Computed values

Calculations on the (11-20) surface of SrIn2N2 in P63/mmc, #194 (film thickness 7.0 Å) with PET-MAD-S 1.6+D3(BJ) (machine-learned potential) yield an E_surf of 1.20 J/m².